{"compound": "In₂TeSe₂", "space_group": "R-3m", "method": "r2SCAN+rVV10", "D_calc [g cm⁻³]": 6.31, "E_coh [eV atom⁻¹]": 3.18, "DOS(EF) [per eV per atom]": 0.169}